At the r2SCAN+rVV10 level, HgCd2S3 (P6_3mc, no. 186) shows a formation enthalpy of -0.64 eV atom⁻¹.
At the DFT-LDA level, V3Se2 (I4/mmm) shows a formation enthalpy of -0.57 eV atom⁻¹.